DFT results

GaSb, K interstitial defect (K_i), under the most favourable growth conditions for the dopant, Δμ_K = -1.03 eV relative to the elemental phase by r2SCAN+rVV10 with HSE06 band edges (remark: an unsure finite-size correction; a lower state may be missing; not checked against measurements) -> formation energy with Fermi level at valence band top (charge +1) 1.75 eV, formation energy with Fermi level in mid gap 2.19 eV
Al3GaP4 (space group P-43m), B interstitial defect (B_i), chemically ordered alloy, growth conditions giving the lowest formation energy, Δμ(B) = -0.2 eV with respect to elemental B by r2SCAN with HSE06 band edges (remark: a lower state may be missing; an unsure finite-size correction; not checked against measurements) -> formation energy with Fermi level at valence band top (charge +3) 1.95 eV
alpha-Bi2Se3, H replacing Se (HSe), 6c site, 3 Bi neighbors, mean distance 2.85 Å, chemical potentials giving the lowest formation energy: Δμ(H) = -0.71 eV, Δμ(Se) = -0.73 eV (elemental references) by r2SCAN+rVV10 with HSE06 band edges (remark: not checked against measurements) -> formation energy with Fermi level at valence band top (charge +1) 1.43 eV, formation energy with Fermi level at valence band top (charge -1) 3.15 eV, formation energy with Fermi level in mid gap 1.83 eV
ceria (CeO2) (space group Fm-3m), Fe interstitial defect (Fe_i), under the most favourable growth conditions for the dopant, Δμ_Fe = 0 eV relative to the elemental phase by r2SCAN with HSE06 band edges (remark: a lower state may be missing; an unsure finite-size correction; not checked against measurements) -> formation energy with Fermi level at valence band top (charge +6) -6.18 eV, formation energy with Fermi level at valence band top (charge +5) -5.90 eV
t-ZrO2, Al replacing Zr (AlZr), growth conditions chosen to minimise the dopant's formation energy, chemical potentials of -6.62 eV (Al) and -8.96 eV (Zr) referenced to the elements by r2SCAN with HSE06 band edges (remark: not checked against measurements) -> formation energy with Fermi level at valence band top (charge +3) -2.08 eV
AlGa3P4 (space group P-43m), Ta interstitial defect (Ta_i), chemically ordered alloy, growth conditions giving the lowest formation energy, Δμ(Ta) = -1 eV with respect to elemental Ta by r2SCAN with HSE06 band edges (remark: a lower state may be missing; not checked against measurements) -> formation energy with Fermi level at valence band top (charge +2) 2.85 eV, formation energy with Fermi level at valence band top (charge +1) 3.85 eV, formation energy with Fermi level at valence band top (charge 0) 5.30 eV, formation energy with Fermi level at valence band top (charge -1) 7.29 eV, formation energy with Fermi level in mid gap 4.99 eV
zinc-blende BP (space group F-43m), interstitial Cr, in the growth that favours it most, with chemical potentials relative to the elements of -0.51 eV for Cr by r2SCAN with HSE06 band edges (remark: a lower state may be missing; an unsure finite-size correction; not checked against measurements) -> formation energy with Fermi level at valence band top (charge +2) 3.77 eV
ferroelectric NbLiO3 (space group R3c), Ba replacing Li (BaLi), growth conditions chosen to minimise the dopant's formation energy, chemical potentials of -3.59 eV (Ba) and -1.75 eV (Li) referenced to the elements by r2SCAN with HSE06 band edges (remark: not converged with the cell's size; not checked against measurements) -> formation energy with Fermi level at valence band top (charge +1) -0.94 eV, formation energy with Fermi level in mid gap 1.57 eV
MgZn3Se4 (space group P-43m), interstitial As, an ordered alloy, in the growth that favours it most, with chemical potentials relative to the elements of 0 eV for As by r2SCAN with HSE06 band edges (remark: a lower state may be missing; not checked against measurements) -> formation energy with Fermi level at valence band top (charge +2) 1.30 eV, formation energy with Fermi level at valence band top (charge +1) 1.62 eV, formation energy with Fermi level at valence band top (charge 0) 3.29 eV, formation energy with Fermi level at valence band top (charge -1) 5.07 eV, formation energy with Fermi level in mid gap 2.94 eV
Bi3SbTe6 (space group R-3m), Se replacing Te (SeTe), ordered alloy structure, 3a position with 6 bonds to Bi averaging 3.26 Å in the host, growth conditions minimizing the defect formation energy, μ − μ(element) = -0.37 eV for Se and 0 eV for Te by r2SCAN+rVV10 with HSE06 band edges (remark: the defect may not keep this charge in a larger cell; not checked against measurements) -> formation energy with Fermi level at valence band top (charge -2) 2.24 eV
Zn7MgSe8 (space group F-43m), Sb replacing Se (SbSe), ordered alloy, 16e site, 4 Zn neighbours at a mean 2.47 Å, most favourable growth conditions, Δμ_Sb = -0.15 eV and Δμ_Se = -1.7 eV relative to the elements by r2SCAN with HSE06 band edges (remark: an unsure finite-size correction; not checked against measurements) -> formation energy with Fermi level at valence band top (charge +3) 0.88 eV
ZrHfO4 (space group P2_1), Ar interstitial defect (Ar_i), chemically ordered alloy, growth conditions giving the lowest formation energy, Δμ(Ar) = 0 eV with respect to elemental Ar by r2SCAN with HSE06 band edges (remark: a lower state may be missing; not checked against measurements) -> formation energy with Fermi level at valence band top (charge +1) 5.81 eV, formation energy with Fermi level at valence band top (charge 0) 7.03 eV, formation energy with Fermi level in mid gap 7.03 eV
galena (PbS), Mn replacing Pb (MnPb), growth conditions chosen to minimise the dopant's formation energy, chemical potentials of -0.99 eV (Mn) and 0 eV (Pb) referenced to the elements by r2SCAN+rVV10 with HSE06 band edges (remark: not checked against measurements) -> formation energy with Fermi level at valence band top (charge 0) 0.56 eV, formation energy with Fermi level in mid gap 0.56 eV
Al7BN8 (space group Cm), Re on Al's site, an ordered alloy, on the 4b site with 4 N neighbours at a mean 1.90 Å, in the growth that favours it most, with chemical potentials relative to the elements of 0 eV for Re and -2.23 eV for Al by r2SCAN with HSE06 band edges (remark: the host itself is unstable; the chemical potentials are unsure; not checked against measurements) -> formation energy with Fermi level at valence band top (charge +2) -1.24 eV, formation energy with Fermi level at valence band top (charge +1) 1.26 eV, formation energy with Fermi level at valence band top (charge 0) 4.43 eV, formation energy with Fermi level at valence band top (charge -1) 7.93 eV, formation energy with Fermi level at valence band top (charge -2) 12.32 eV, formation energy with Fermi level in mid gap 3.81 eV
monoclinic As2Te3, Nb replacing As (NbAs), at the 4i position with 6 Te nearest neighbours, average bond length 2.87 Å, under the growth conditions giving the lowest formation energy, Δμ(Nb) = -1.89 eV, Δμ(As) = -0.01 eV vs. the elemental references by r2SCAN+rVV10 with HSE06 band edges (remark: not checked against measurements) -> formation energy with Fermi level at valence band top (charge +2) 0.33 eV, formation energy with Fermi level at valence band top (charge +1) 0.69 eV, formation energy with Fermi level in mid gap 1.08 eV
Al3InP4 (space group P-43m), Ta interstitial defect (Ta_i), chemically ordered alloy, growth conditions giving the lowest formation energy, Δμ(Ta) = -1.29 eV with respect to elemental Ta by r2SCAN with HSE06 band edges (remark: a lower state may be missing; not checked against measurements) -> formation energy with Fermi level at valence band top (charge +2) 2.47 eV, formation energy with Fermi level at valence band top (charge +1) 3.73 eV, formation energy with Fermi level at valence band top (charge 0) 5.53 eV, formation energy with Fermi level at valence band top (charge -1) 7.83 eV, formation energy with Fermi level in mid gap 4.87 eV